Within transition-state theory on ωB97M-V//r²SCAN+rVV10, the reaction BH2* → BH* + H* (decomposition of an adsorbed fragment; the group's H moves to a surface Si atom that is two bonds from its site) at two neighbouring top atoms (Si-BH2 and bare Si) on otherwise H-saturated 4H-SiC(0001) (0.98 nm² cell) (remark: r2SCAN+rVV10 missed its lab check on barriers) is found to have a log10[k(1100 °C)/s⁻¹] of 10.2, a log10[k(1350 °C)/s⁻¹] of 10.5 and a log10[k(1600 °C)/s⁻¹] of 10.8.

Within transition-state theory with Eckart tunneling on ωB97M-V//ωB97X-D3(BJ), the gas-phase oxidative addition CoCp(CO) + CH3CH2I → Co(C2H5)CpI(CO) (remark: this method missed its lab check on rates; needs a change of spin, so may be far slower; may be far slower at low pressure; backside and radical paths weren't searched) is found to have a decadic logarithm of the limiting high-pressure reaction probability per collision for the S = 1 pathway at 100 °C of -13.4, a decadic logarithm of the limiting high-pressure reaction probability per collision for the S = 1 pathway at 200 °C of -11.7, a decadic logarithm of the limiting high-pressure reaction probability per collision for the S = 1 pathway at 300 °C of -10.5 and a decadic logarithm of the limiting high-pressure reaction probability per collision for the S = 1 pathway at 400 °C of -9.7.

Within DD-PBE0 on HSE06 geometries, the Si-vacancy pair (Si_Al–v_Al) in α-Al2O3 (charge -1, spin 1/2, about C1 symmetry, nucleus: Al with 6 O at 1.86 to 1.94 Å, 1.89 Å from the atom with the most spin) is found to have a ²⁷Al CQ of -3.84 MHz and a N↑ − N↓ in the atom's Voronoi cell of -0.005 electrons.

The reaction OH* + H2 → H* + H2O on amorphous MoO3 with 4.1 OH per nm² (a model of molybdenum's native oxide) (1.46 nm² cell, gas at 10 Pa) was studied in transition-state theory on optB88-vdW//r²SCAN+rVV10 (remark: r2SCAN+rVV10 missed its lab check on barriers; a higher saddle may lie on the way; a lower path may exist; one patch of a glass that a learned potential made; other bonds change too), where its log10 of the net turnover frequency in s⁻¹ at 150 °C, neglecting competing reactions equals -17.7, its log10 of the net turnover frequency in s⁻¹ at 250 °C, neglecting competing reactions equals -13.1, its log10 of the net turnover frequency in s⁻¹ at 350 °C, neglecting competing reactions equals -10.0 and its log10 of the net turnover frequency in s⁻¹ at 450 °C, neglecting competing reactions equals -7.7.

Within LAK on r²SCAN geometries, an O atom (bonded to 3 In and 1 Zn at 2.01 to 2.32 Å) in low-density non-crystalline InGaZnO4 (mass density 5.53 g/cm³) (defect-free, quenched sample 5) (remark: such values missed their lab check; a learned potential made the glass) is found to have a ¹⁷O C_Q of -2.24 MHz.

LuSn2 (Cmcm) (r2SCAN structure, axes c < a < b) was studied in DFT (r2SCAN), where its ballistic conductance per unit area across the (001) plane equals 0.586 ×10¹⁵ S/m², its ballistic conductance per unit area across the (100) plane equals 0.492 ×10¹⁵ S/m², its ballistic conductance per unit area across the (010) plane equals 0.418 ×10¹⁵ S/m², its ballistic conductance per unit area across the (110) plane equals 0.486 ×10¹⁵ S/m², its ballistic conductance per unit area across the (101) plane equals 0.526 ×10¹⁵ S/m² and its ballistic conductance per unit area across the (011) plane equals 0.586 ×10¹⁵ S/m².

Within RPBE, N GB diffusion in bcc Mo (along the Σ3(112)[1-10] STGB) (remark: the same calculation in r2SCAN missed its lab check) is found to have an E_seg relative to the most stable bulk Mo site (negative = bound) of -1.34 eV.

Within DFT (r2SCAN), a Zn atom (with a share of the trapped electrons; neighbours O at 1.99, 1.99 and 2.04 Å; nearest metal Ga at 2.41 Å; 4.89 Å from the defect) at an O vacancy holding one H (charge -1; as H on metal; the missing O was bonded to 1 Ga and 2 Zn; nearest metals Zn at 1.8 Å, Zn at 2.1 Å, Zn at 2.7 Å, Zn at 2.7 Å and Ga at 2.9 Å) in amorphous Ga-Zn-O with Ga:Zn = 1:5 (remark: not checked against measurements; a learned potential made the glass; metals trap two of the electrons, and in HSE06 such forms are almost never as stable as charge +1; without the cell's charged background, about 0.2 eV higher per unit of positive charge; with the core hole its sign may differ) is found to have an initial-state Zn 1s core-level binding energy shift relative to the Zn average in the defect-free film of 0.74 eV and a change in the atom's initial-state Zn 1s binding energy on introducing the defect of 0.75 eV.

Within r²SCAN+rVV10, the reaction O-H* + GaMe3 → O-GaMe2* + CH4 (GaMe3 = trimethylgallium) on amorphous HfO2 surface bearing 6.7 OH groups per nm² (1.19 nm² cell) (remark: one patch of a glass that a learned potential made) is found to have a Ga-O distance of the bond formed in the reaction, in the product geometry of 1.97 Å.

Within DFT-LDA, anatase-phase TiO2 ((001) film at +1% biaxial strain, space group I41/amd) (remark: not checked against measurements) is found to have a computed energy gap of 2.00 eV.

the dissociation of gaseous PtI into Pt and I atoms was studied in r²SCAN-D4//ωB97X-D3(BJ) (remark: not checked against measurements; includes a large, rough spin-orbit shift; a ground state's spin is unsure), where its energy required to break the bond at T = 0 K equals 2.60 eV.

2D GeS (monolayer, SnS prototype) (at +1% biaxial strain, uniform polarization reversal at fixed lattice) was studied in HSE06 on r²SCAN+rVV10 geometries (remark: not checked against measurements; not at this method's own saddle), where its transition barrier between opposite polarization states equals 594.00 meV per 4-atom cell.

Within harmonic transition-state theory on r²SCAN+rVV10//rev-vdW-DF2, the dissociation step *CHNH → *CH + *NH on the (111) facet of NiSi terminated by both Ni and Si (remark: the same calculation in rev-vdW-DF2 missed its lab check on barriers) is found to have a log₁₀ of the forward rate constant kf (s⁻¹) at 200 °C of 3.3, a log₁₀ of the forward rate constant kf (s⁻¹) at 300 °C of 5.1, a log₁₀ of the forward rate constant kf (s⁻¹) at 400 °C of 6.4 and a log10 of the site-normalized backward rate constant in s⁻¹ at unit coverages, 300 °C of -0.4.

diffusion of the Al self-interstitial along the Σ5 (310)[001] symmetric tilt grain boundary in CsCl-type NiAl was studied in DFT (r2SCAN) (remark: not checked against measurements), where its ΔEm ([001]) equals 1.20 eV.

Within r²SCAN+rVV10, the etch step (*O)3Si(OH) + HF(g) → (*O)2SiF(OH) + *OH (HF breaking the Si-O back bond) on α-cristobalite SiO2(101) with 4.9 single silanols per nm² (1.63 nm² cell) (remark: this method missed its lab check on barriers; a higher saddle may lie on the way) is found to have an intrinsic barrier from the adsorbed state of 1.37 eV, a transition-state energy vs. reactants at infinite separation of 0.65 eV and an activation barrier in the reverse direction of 0.58 eV.

Ir replacing Si (Ir_Si) in ordered Ge0.25Si0.75 (No. 115) (an ordered alloy, on the 1c site with 4 Si neighbours at a mean 2.36 Å) was studied in DD-RSH-CAM (remark: this method missed its lab check), where its most positive stable charge state equals 1 e and its lowest thermodynamically stable charge state equals -1 e.

Within r²SCAN + transition-state theory with a kT/h prefactor, a dangling bond on a Si atom with two Si-Ge bonds and one Si-O bond near the interface of a HfO2/SiO2 gate stack on Si0.75Ge0.25(001) pseudomorphically strained to Si (0.4 Å into the Si0.75Ge0.25 from interface 4, the lower (001) face of Si0.75Ge0.25 against SiO2, total charge 0, reaction: among the atoms of Si• + H2S, a step that breaks Hf-S and forms Si-S and Hf-H) (remark: one path at one site in one model; a more direct path may be much lower; not checked against measurements) is found to have a log10(k_forward [s⁻¹]), ZPE included, at 125 °C of 6.1, a log10(k_forward [s⁻¹]), ZPE included, at 400 °C of 9.1, a log10(k_reverse [s⁻¹]) at 125 °C, incl. ZPE of 10.0 and a log10(k_reverse [s⁻¹]) at 400 °C, incl. ZPE of 11.4.

Within RPBE//rev-vdW-DF2, the reaction Rh(cod)Cp(g) + 69/4 O2(g) → Rh(s) + 13 CO2(g) + 17/2 H2O(g) (cod: 1,5-cyclooctadiene) (remark: this method missed its lab check, putting depositions too far uphill) is found to have a ΔE_elec of reaction of -71.04 eV, a reaction free energy at 200 °C with each gas at 1 bar of -72.72 eV, a reaction free energy at 300 °C with each gas at 1 bar of -73.15 eV and a reaction free energy at 400 °C with each gas at 1 bar of -73.60 eV.

CH3Cl on Ir(111) was studied in detailed balance with unit sticking on r²SCAN+rVV10//rev-vdW-DF2 (remark: the same calculation in rev-vdW-DF2 missed its lab check on binding energies), where its common logarithm of the desorption rate coefficient k_des in s⁻¹ at 200 °C equals 7.9, its common logarithm of the desorption rate coefficient k_des in s⁻¹ at 300 °C equals 9.1 and its common logarithm of the desorption rate coefficient k_des in s⁻¹ at 400 °C equals 10.0.

Within PBE0-D3(BJ), the gas-phase reaction Ru(chd)(CO)3 → Ru(chd)(CO)2 + CO (chd: 1,3-cyclohexadiene) (remark: the same calculation in ωB97M-V missed its lab check) is found to have a ΔH_298K of reaction of 177.7 kJ/mol and a molar reaction entropy at 298 K, 1 bar of 162 J/(mol K).

Within LAK on r²SCAN geometries, 4H-SiC (P63mc) doped with nitrogen to 3.0×10²¹ cm⁻³ (6.25% of the silicon sites) (periodic array of neutral dopants, site beside 4 C (quasi-cubic), at the undoped r2SCAN lattice, site symmetry m, no spin-orbit coupling) (remark: not checked against measurements; another form is close in energy, and other methods may prefer it; the valence band edge is ill-defined) is found to have a shift on doping of the fourth-lowest level into which the valence band edge splits (minority spin) of 1.398 eV and a spectral weight of the fourth-lowest level into which the valence band edge splits (minority spin) of 16 %.

electron-impact production of H⁺ from gaseous NbH with neutral Nb and 2 free electrons in the final state was studied in B2GP-PLYP-D3(BJ)//ωB97X-D3(BJ) (remark: not checked against measurements), where its reaction threshold energy from thermochemistry at 0 K equals 16.23 eV.

gaseous SiHCl2 was studied in ωB97X-D3(BJ), where its electric dipole moment equals 1.08 D.

The removal of one surface atom as ZnF2(g) on initially bare (10-10) surface of wurtzite ZnO, with 6.0 nm⁻² O each replaced by 2 F (1.34 nm² cell) was studied in RPBE//r²SCAN+rVV10 (remark: not checked against measurements; an upper bound), where its ΔE_rem (minimum over sites found, any ligands supplied by the surface) equals 2.83 eV.

Within r²SCAN-D4//PBE0-D3(BJ), the gas-phase reaction VCp2 + NH3 → VCp(NH2) + CpH (remark: not checked against measurements) is found to have a ΔH_298K for the reaction of 189.0 kJ/mol.

Within scalar-relativistic LDA, a neutral Sc atom interacting with a neutral Zr atom in vacuum (lowest electronic state found, head-on collision, by centre-of-mass energy) (remark: not checked against measurements) is found to have a distance of closest approach r0 at E = 1000 eV of 0.567 Å and a distance of closest approach r0 at E = 3000 eV of 0.3895 Å.

The reaction Ta-O + H2O → Ta-OH + H-O of one molecule with one Ta-O bond in amorphous Ta2O5 (at one 1.92 Å bond picked for a low product, with the attacked Ta bonded to 6 O, and the leaving O to 2 Ta at an angle of 143° to the bond, before the molecule comes) was studied in r²SCAN+rVV10 (remark: a learned potential made the glass), where its Bader charge on the attacked Ta atom equals 2.99 e and its leaving O Bader charge equals -1.19 e.

A Zn atom (bonded to 4 O; 3.96 Å from the defect) at an O vacancy (charge 0; the missing O was bonded to 1 In, 1 Ga and 1 Zn; nearest metals Zn at 1.5 Å, Ga at 1.7 Å, In at 2.1 Å, Ga at 2.9 Å and Zn at 3.5 Å) in In-Ga-Zn oxide (amorphous, 2:1:1 metal atomic ratio) was studied in HSE06 on r²SCAN geometries (remark: such values missed their lab check; a learned potential made the glass), where its zinc-67 quadrupolar coupling C_Q equals -23.5 MHz.

Within r²SCAN+rVV10 on rescaled rev-vdW-DF2 geometries, S-substituted NbSi2(10-12) (Si-terminated, one Si → S, site depth 0.4 Å) (remark: the same calculation in rev-vdW-DF2 missed its lab check on pure metals) is found to have an energy to replace one silicon atom with sulfur, using gaseous H2S minus H2 as the source and solid silicon as the sink of -1.39 eV and an energy of segregation from the corresponding site 4.1 Å deep to this site (negative if favorable) of -1.79 eV.

The reaction [C5H7O2]* + RuCpEt(CO)2 → [C5H7O2]Ru(C5H5)Et(CO)* + CO (RuCpEt(CO)2 = dicarbonyl(cyclopentadienyl)(ethyl)ruthenium) at a full inhibitor layer of acetylacetone (enol) (bound by Hacac + NH2* → C5H7O2* + NH3; 3.4 per nm²) on amorphous Si3N4 with 4.3 NH2 and 4.3 NH per nm² (1.16 nm² cell) was studied in optB88-vdW//r²SCAN+rVV10 (remark: not checked against measurements; its edge-sharing tetrahedra may be unusually reactive; one patch of a glass that a learned potential made; the slab has a lower form), where its reaction energy from the separated reactants to the adsorbed products equals 1.03 eV and its reaction energy including product desorption, relative to the separated reactants equals 1.04 eV.

Within RPBE on r²SCAN+rVV10 geometries, lone ruthenium atom on a free-standing one-layer 1H-MoS2 membrane with a small pore of two neighbouring missing S columns (remark: the same calculation in r2SCAN+rVV10 missed its lab check) is found to have an adsorption energy at the most stable site, relative to the isolated atom (positive = bound) of 4.22 eV, an ETS − E_free atom for penetration through the sheet of -2.63 eV, an energy at the most stable site relative to an adatom on the pristine sheet of -1.96 eV and a relative energy of the pass-through transition state (zero: adatom on pristine sheet) of -0.37 eV.

gaseous SiH2(SMe2) (name: (dimethyl sulfide)dihydridosilicon) was studied in ωB97X-D3(BJ), where its zero-point vibrational energy equals 2.548 eV.